DFT results

| Crystal | Space group | System | Theory | Remark | Result |
|---|---|---|---|---|---|
| (11-20) face of 4H-SiC, initially bare, after uptake of 18.6 F per square nanometre | - | removal of one surface atom as SiF4(g), 1.07 nm² slab cell | rev-vdW-DF2//r²SCAN+rVV10 | not checked against measurements; a rebuilt layer, which a real surface needn't reach; an upper bound | minimum removal energy over the sites sampled, any ligands coming from the surface 1.01 eV |
| Sc in place of one Si atom 1.6 Å below the Ni/Si-terminated NiSi(010) surface | - | axes b < a < c | r²SCAN+rVV10 on rescaled rev-vdW-DF2 geometries | the same calculation in rev-vdW-DF2 missed its lab check on pure metals | E_f(Sc_Si) with respect to solid Sc and Si 0.07 eV; impurity segregation energy, E(this site) − E(same site type 5.0 Å deep) -0.28 eV |
| monoclinic Ga2O3 | - | Rh incorporated on the Ga sublattice, charge +1, spin 1/2, on the Ga site with 6 O at a mean 2.00 Å, about Cs symmetry, nucleus: Ga with 6 O at 1.92 to 2.10 Å, 3.08 Å from the atom with the most spin, mean of 2 alike | DD-PBE0 on HSE06 geometries | the isotropic part lacks core polarization | ⁶⁹Ga isotropic hyperfine coupling -7.65 MHz; dipolar hyperfine coupling T(⁶⁹Ga) (A∥ = A_iso + 2T) 0.45 MHz |
| CH3CH(CH3)O* dissociation to CH3CH(CH2)O* and H* on C54-phase TiSi2(131) with mixed Si/Ti termination (indexed with a < b < c) | - | - | rev-vdW-DF2 | not checked against measurements | reaction energy for separately adsorbed reactants and products 0.16 eV |
| diamond cubic Si | - | Zn–Ni defect pair (Zn_Si–Ni_i), charge 0, spin 1, about C3v symmetry, nucleus: Si with 4 Si at 2.34 to 2.37 Å and 1 Ni at 2.59 Å, 2.59 Å from the atom with the most spin, mean of 3 alike | HSE06 | the ground state is unsure; the isotropic part lacks core polarization | ²⁹Si a_iso 4.12 MHz; anisotropic HF interaction constant b for ²⁹Si (defined by A∥ = a + 2b) 0.86 MHz |
| Ir | Fm-3m, #225 | cleavage through a sheet of Nb on Ir sites in the (111) plane, niobium sheet concentration 3.91/nm², equivalent to 1 in every 4 primitive planar cells, neutral supercell, split at an interlayer distance of 2.22 Å | r²SCAN | not checked against measurements | rigid ΔW_sep per Nb atom (doped minus pure crystal) 0.38 eV; critical cleavage stress σ_c for rigid separation 42.8 GPa; relative change in peak traction with respect to the pure crystal 0.7 % |
| AlSb | F-43m | N on Sb's site, charge -1, 1 unpaired electron | r²SCAN | - | on-site spring constant k_min of nitrogen in the most compliant direction 8.2 eV/Å²; N self-force constant in the principal direction of intermediate stiffness 8.3 eV/Å²; on-site force constant of N along the stiffest direction 8.7 eV/Å² |
| aqueous conversion of [Ta(C5H8NO4)(OH)4(H2O)] (octahedral, singlet, ligand bound by 1 carboxyl O, protonated at amine N) to [Ta(C5H7NO4)(OH)3] (octahedral, singlet, ligand bound by 1 amine N and 2 carboxyl O) | - | balanced by liquid water; ligand, in any protonation state: L-glutamate | PBE0-D3(BJ)/SMD//B3LYP-D4 with no outer waters | not checked against measurements | standard free energy change ΔG° at 25 °C -28.4 kJ/mol |
| polar o-HfO2 with 6.25% of the cations replaced by Tb and 1.56% of the O sites left vacant as compensation | - | relaxed lattice parameters and positions (zero stress), one Hf30Tb2O63 SQS, no configurational averaging | PBEsol | - | mean static dielectric constant at fixed strain 22.5; static dielectric constant along the long a axis at fixed strain 19.9; ε_22(0), electronic plus ionic, at fixed strain 24.3; static dielectric constant along the polar c axis at fixed strain 23.2 |
| fluorinated monoclinic HfO2(-111), with 18.3 F per nm² | - | surface Hf atom (bonded to 3 O and 4 F, and to S of the adsorbate; 2.1 Å below the adsorbate-free surface's top heavy atom) beside intact adsorbed BuSH, coverage 0.76 per nm² | PBEsol ΔSCF on r²SCAN+rVV10 geometries | its lab check passed, but had no case like this; the surface is metastable, as it has a lower form; a bond of the surface opens; less sure, as electrons probably drifted into a level that the hole pulls down; less sure for a transition metal in a compound | Hf 4f7/2 CLS relative to the substrate component 0.79 eV |
| the reactant complex of the gas-phase reaction Hf(CH3O)(MeCp)2(CH3) + HOSiH2OSiH2OH → Hf(OSiH2OSiH2OH)(CH3O)(MeCp)(CH3) + MeCpH | - | singlet; path: direct proton transfer from the second OH; second reactant: a molecular model of a pair of neighbouring silanols; surface modeled: silica; MeCpH: 1-methylcyclopentadiene | ωB97X-D3(BJ) | - | molar entropy at 298 K and 1 bar referenced to the isolated reactants -214.5 J/(mol K); Hirshfeld fragment charge (first reactant) 0.19 e |
| Ni_2 cluster on β-Si3N4(10-10) with 4.5 NH2 and 4.5 NH groups per nm² | - | lowest-energy structure found, unreacted with the surface | rev-vdW-DF2 | the same calculation in r2SCAN+rVV10 missed its lab check; may include a change of the surface itself; an atom lies within the surface; a lower flat form between the capping groups may have been missed; rests on an intact structure that is metastable against reacting with the surface | energy gain per atom on clustering of isolated adatoms (positive if clustering is favorable) 0.43 eV; detachment energy of one atom to an isolated adatom 0.86 eV; ΔE per atom relative to bulk metal 2.46 eV |
| cyclo[CH(SiCl3)CHCHCHCH] adsorbed on Mo/Si-terminated tetragonal MoSi2(110) | - | - | detailed balance with unit sticking on r²SCAN+rVV10//rev-vdW-DF2 | the same calculation in rev-vdW-DF2 missed its lab check on binding energies; some starts fell apart, so it may be short-lived | log10(k_d/s⁻¹) for desorption at 200 °C -0.7; log10(k_d/s⁻¹) for desorption at 300 °C 2.8; log10(k_d/s⁻¹) for desorption at 400 °C 5.3 |
| methylated silica glass (SiCOH) with equal numbers of methyl groups and Si atoms (simulation cell Si22C22O33H66) | - | reaction Si-CH3 + HBr → Si-Br + CH4 of one molecule with one Si-CH3 bond, d(Si–C) = 1.84 Å for a single typical bond, Si–O = 1.63, 1.63, 1.63 Å and Si–C = 1.84 Å at the attacked Si, leaving C bound to 3 H and 1 Si at 111°, 111°, 111° to the bond | PBE0-D3(BJ) on r²SCAN+rVV10 geometries | the glass is a bond-switching model | computed supercell bandgap at the Γ point prior to insertion of the molecule 7.65 eV; computed E_g(Γ) of the cell in the reactant complex 7.55 eV; computed gamma-point energy gap of the simulation cell at the TS geometry 5.57 eV; computed zone-center band gap of the reacted supercell 7.57 eV |
| the reaction W(C2H5)F* → WF* + C2H5* on W(110) | - | - | optB88-vdW//rev-vdW-DF2 | the same calculation in rev-vdW-DF2 missed its lab check | activation barrier relative to the adsorbed reactant 0.72 eV |
| cubic TaN(100), initially unterminated, after 10.4 N/nm² were exchanged for 2 O each | - | reaction N(surface) + O2(g) → 2 O(surface) + 1/2 N2(g), 0.77 nm² slab cell | rev-vdW-DF2//r²SCAN+rVV10 | not checked against measurements; a rebuilt layer, which a real surface needn't reach; r2SCAN+rVV10's magnetism here may be an artefact; the slab may be too thin; the starting surface has a lower form | mean energy of reaction for building up this coverage from zero -6.38 eV |
| CH3 adsorbed on Si-terminated IrSi(011) (axes b < a < c) precovered with 8.9 Cl per nm² | - | 1.57 nm² cell | rev-vdW-DF2 | - | closest C(ads)–Si(surf) contact 1.88 Å; intramolecular C–H bond length of the adsorbed species 1.10 Å |
| wurtzite AlN | P63mc | O on N's site next to Zn on Al's site, charge +1, spin 1/2, about Cs symmetry, nucleus: N with 4 Al at 1.88 to 1.90 Å, 2.96 Å from the atom with the most spin | HSE06 | - | ¹⁴N HFC principal value A_ii (lowest in magnitude) -0.53 MHz; ¹⁴N HFC principal value A_ii (second largest in magnitude) -0.56 MHz; A(¹⁴N) principal value (largest in magnitude) 7.45 MHz; core-polarization contribution to the ¹⁴N isotropic hyperfine coupling constant -2.57 MHz |
| transition state of the gas-phase protolysis Rh(EtCp)(chd) + N2H4 → Rh(NH2NH)(chd) + EtCpH | - | singlet path; EtCpH: 1-ethylcyclopentadiene, chd: 1,3-cyclohexadiene | ωB97X-D3(BJ) | - | breaking rhodium–carbon bond distance 2.37 Å; Mayer bond order for the Rh-C bond being cleaved 0.58; breaking hydrogen–nitrogen bond distance 1.61 Å; Mayer bond order for the H-N bond being cleaved 0.20; r_Rh–N (forming bond) 2.04 Å; Mayer's bond order for the nascent rhodium-nitrogen bond 0.68 |
| diamond (C) | - | Hf at a substitutional site, charge +1, spin 1/2, about Cs symmetry, nucleus: Hf with 12 C at 1.89 to 2.66 Å, part of the defect, 1.89 Å from the atom with the most spin | DD-PBE0 on HSE06 geometries | - | atomic spin population (Voronoi partitioning) 0.135 electrons |
| elementary step CH3CH(CH3)OH* → CH3CH(CH2)OH* + H* on N(CH3)2-covered Mo(110) with 4.5 preadsorbed N(CH3)2 per nm² | - | slab cell with a surface area of 1.12 nm² | r²SCAN+rVV10//rev-vdW-DF2 | the same calculation in rev-vdW-DF2 missed its lab check on clean surfaces' barriers; the layer rearranges into a higher form than its reference, and a lower one may exist | activation barrier relative to the adsorbed reactant 0.87 eV; transition-state energy referenced to the vapour-phase reactant 0.50 eV |
| Si3Ge (P-4m2) with N on 2.08% of the Ge sites (2.5×10²⁰ cm⁻³) | - | ordered alloy, periodic array of neutral dopants, at the undoped r2SCAN lattice, site symmetry m, no spin-orbit coupling | TASK on r²SCAN geometries | not checked against measurements; another form is close in energy, and other methods may prefer it | shift of the lowest majority-spin VBM-derived level upon doping -0.034 eV; spectral weight carried by the lowest level split from the top of the valence band, for majority spin 60 %; change in energy with doping of the next-to-lowest level split from the top of the valence band, for majority spin 0.038 eV; spectral weight of the second-lowest VBM-derived level (majority spin) 34 % |
| Se-doped AlN (P63mc, 1.39% of N sites substituted, 6.7×10²⁰ cm⁻³) | - | periodic charge-neutral dopants, lattice of the undoped crystal from r2SCAN, site point group m, no spin-orbit coupling | r²SCAN | not checked against measurements | total magnetic moment per dopant 1 μ_B; Se magnetic moment 0.00 μ_B; magnetic moment on the neighbours of Se 0.13 μ_B |
| clean InAs(111)B-2×2 | - | reaction Ga(C2H5)3(g) → Ga(C2H5)2* + C2H5* (dissociative adsorption) at two atoms of one trimer (bare As and bare As), 1.92 nm² cell | HSE06-D3(BJ)//r²SCAN+rVV10 | r2SCAN+rVV10 missed its lab check on barriers; other bonds change too | ΔE‡_rev 0.86 eV |
| amorphous SiO2 with 4.1 × 10¹⁴ OH groups/cm² | - | reaction O-H* + O-La(C5H5)2* → (O)2La(C5H5)* + CpH (later ligand exchange; following O-H* + LaCp3 → O-La(C5H5)2* + CpH; the grafted La is bonded to one O and two OH of the surface), A_cell = 1.45 nm² | transition-state theory on rev-vdW-DF2//r²SCAN+rVV10 | r2SCAN+rVV10 missed its lab check on barriers; a higher saddle may lie on the way; one patch of a glass that a learned potential made | log10 of the barrier-crossing rate constant (k in s⁻¹) at 100 °C 4.5; log10 of the barrier-crossing rate constant (k in s⁻¹) at 200 °C 6.3; log10 of the barrier-crossing rate constant (k in s⁻¹) at 300 °C 7.4; log10 of the barrier-crossing rate constant (k in s⁻¹) at 400 °C 8.2 |
| non-crystalline Ga-Zn oxide of metal composition Ga:Zn = 1:5 | - | Zn atom (bonded to 4 O; 3.03 Å from the defect) at interstitial H (charge -1; as H on metal; nearest metals Zn at 1.5 Å, Zn at 2.0 Å, Zn at 2.7 Å, Zn at 2.8 Å and Zn at 3.0 Å) | HSE06 on r²SCAN geometries | such values missed their lab check; a learned potential made the glass; usually not the lowest form at this charge | ⁶⁷Zn quadrupole coupling constant (C_Q) 27.3 MHz |
| amorphous SiO_x (x = 1.75) in a supercell of composition Si40O70 | - | one triplet O2 molecule, at one cell's bottleneck, in a ring of 8 Si and 8 O atoms, centred 2.3 Å from the nearest atom of the undisturbed glass, closest contact O to O 2.65 Å, at the transition state | r²SCAN+rVV10 | the glass is a bond-switching model; the search can miss sites where the gas takes an electron or reacts | maximum guest harmonic frequency in the frozen-host approximation 1640 cm^-1; 2nd highest harmonic normal-mode frequency of the gas species with the glass network fixed 210 cm^-1; harmonic wavenumber ν̃ of the 3rd highest guest mode in a rigid glass matrix 190 cm^-1; 4th highest harmonic frequency of the guest (host atoms fixed) 140 cm^-1; 5th highest harmonic frequency of the guest (host atoms fixed) 80 cm^-1 |
| hydroxylated α-Al2O3(0001), with 5.1 terminal OH and 5.1 bridging OH per nm² | - | C atom (bonded to 3 H and O) of intact adsorbed MeOH, coverage 0.73 per nm² | HSE06 ΔSCF on r²SCAN+rVV10 geometries | a bond of the surface opens | C 1s binding energy (referenced to the vacuum level of the adsorbate-free surface, calibrated to one measured line) 293.12 eV |
| reaction O2* → 2 O* on Si-terminated ZrSi2(021) (axes c < a < b) | - | - | harmonic transition-state theory on rev-vdW-DF2 | this method missed its lab check on barriers; it probably has a faster way to split; the saddle is mainly another motion than the bond's breaking | log10 of the forward rate constant in s⁻¹ at 200 °C 11.9; log10 of the forward rate constant in s⁻¹ at 300 °C 12.0; log10 of the forward rate constant in s⁻¹ at 400 °C 12.1; log10 of the backward rate constant in site⁻¹ s⁻¹ at 300 °C and unit coverages -30.9; log10 of the reactive sticking probability at 300 °C 0.0 |
| a-In–Ga–Zn–O with cation ratio In:Ga:Zn = 5:1:6 | - | O atom (bonded to 4 Zn; 3.80 Å from the defect) at an O vacancy (charge +2; the missing O was bonded to 1 In, 1 Ga and 2 Zn; nearest metals Zn at 1.9 Å, Zn at 2.2 Å, Ga at 2.4 Å, In at 2.6 Å and Zn at 3.1 Å) | HSE06 on r²SCAN geometries | such values missed their lab check; a learned potential made the glass | ¹⁷O C_Q 1.58 MHz |
| the aqueous cleavage of the Si-O bond of Si(OH)2F-OSiH3 (a cluster model of SiO2) by water | - | 2 further explicit waters, in pure water, associative path | r²SCAN-D4/SMD//B3LYP-D4 | this method missed its lab check; the change with temperature is unreliable | log10 k (Eyring, per bond, k in s⁻¹, 80 °C, pure water) 4.0; log10 k (Eyring, per bond, k in s⁻¹, 160 °C, pure water) 3.8 |
| single adatom of In at a step of type A (square microfacet) on Ag(111) | - | - | transition-state theory on PBEsol with r²SCAN+rVV10's prefactor | the same calculation in r2SCAN+rVV10 missed its lab check on barriers; only a scale, as the barrier is under 3 kT | adatom jump rate per path on the terrace at 25 °C 1.4e+11 s⁻¹; adatom jump rate per path on the terrace at 100 °C 2e+11 s⁻¹; adatom jump rate per path on the terrace at 250 °C 3.1e+11 s⁻¹; adatom jump rate per path on the terrace at 400 °C 4e+11 s⁻¹ |